Ca3CuSn2 (No. 123) by r2SCAN -> average volume per atom 25.9 Å3/atom
Hf4AlPC2 (No. 187) by PET-MAD-S 1.6 (machine-learned potential) -> average volume per atom 15.7 Å3/atom
Sc2Se2S (No. 71) by PBEsol -> average volume per atom 22.2 Å3/atom
Rh3In (No. 194) by PBEsol -> average volume per atom 14.9 Å3/atom